Q: What does SevenNet-0+D3(BJ) (machine-learned potential) give for ZrSiN2O (space group Cc)?
A: The lowest optical phonon at the zone centre (negative if imaginary) is 109.5 cm⁻¹.

Q: What does DFT (PBEsol) give for In2PAs (space group P-4m2) ([110]–[001] shear strain: +3.6%)?
A: The lowest optical phonon at the zone centre (negative if imaginary) is 55.75 cm⁻¹.

Q: What does DFT (r2SCAN) give for B11 ZrAg (space group P4/nmm)?
A: The lowest optical phonon at the zone centre (negative if imaginary) is 124.8 cm⁻¹.

Task: estimate the MACE-MPA-0 (machine-learned potential) result for a 2D sheet of ZnO.
Answer: lowest optical phonon at the zone centre (negative if imaginary) 99.01 cm⁻¹

Task: estimate the MACE-MPA-0 (machine-learned potential) result for NiAs-type NiS (biaxial ε∥ = +1%, (0001) plane).
Answer: lowest optical phonon at the zone centre (negative if imaginary) 59.94 cm⁻¹

Task: estimate the DFT (PBEsol) result for CrB-type NiB (uniaxial strain ∥ [001]: -1.5%).
Answer: lowest optical phonon at the zone centre (negative if imaginary) 213.1 cm⁻¹

Task: estimate the EAM (force field) result for L11 NiCu.
Answer: lowest optical phonon at the zone centre (negative if imaginary) 120.4 cm⁻¹

Task: estimate the DFT (PBE) result for rutile TiO2 (+2% [001] uniaxial strain, lateral dimensions fixed).
Answer: lowest optical phonon at the zone centre (negative if imaginary) -159.8 cm⁻¹, mean electronic relative permittivity 8.089 and long-wavelength refractive index (mean over directions) 2.844
In the lab, unstrained TiO2 (rutile, P42/mnm) shows an electronic permittivity of 7 (single crystal, direction not clearly stated) and a refractive index of 2.62 (smaller of the two principal indices).

Q: What does PET-OMat-S (machine-learned potential) give for CoIrSi4 (space group R-3m)?
A: The lowest optical phonon at the zone centre (negative if imaginary) is 58.10 cm⁻¹.

Q: What does DFT (PBEsol) give for LiC (space group Immm) (biaxial ε∥ = +1.5%, (001) plane)?
A: The lowest optical phonon at the zone centre (negative if imaginary) is 297.5 cm⁻¹.

Task: estimate the AIREBO (force field) result for a 2D sheet of C (+2% in-plane uniaxial strain perpendicular to the shortest lattice vector).
Answer: lowest optical phonon at the zone centre (negative if imaginary) 522.1 cm⁻¹

Q: What does PET-OMAD-S (machine-learned potential) give for Li2AuP (space group Cmcm)?
A: The lowest optical phonon at the zone centre (negative if imaginary) is 46.50 cm⁻¹.

Task: estimate the DFT (PBEsol) result for rutile ZnF2 (space group P4_2/mnm) (+1.6% [100] uniaxial strain, lateral dimensions fixed).
Answer: lowest optical phonon at the zone centre (negative if imaginary) 69.08 cm⁻¹, mean electronic relative permittivity 2.571 and long-wavelength refractive index (mean over directions) 1.603
Experimentally, unstrained ZnF2 (rutile, P42/mnm) has a refractive index of 1.497 (single crystal).

Task: estimate the DFT (PBE) result for rutile SnO2 (space group P42/mnm) (+1% biaxial strain in the (001) plane).
Answer: lowest optical phonon at the zone centre (negative if imaginary) 117.1 cm⁻¹

Q: What does EAM (force field) give for TaCo2Al (space group P4/mmm) (remark: doubtful: it relaxed to a cell whose proportions differ from the given one's by over 8%)?
A: The lowest optical phonon at the zone centre (negative if imaginary) is -74.34 cm⁻¹.

Q: What does MACE-MPA-0 (machine-learned potential) give for Cu3HgC (space group Pm-3m)?
A: The lowest optical phonon at the zone centre (negative if imaginary) is 81.05 cm⁻¹.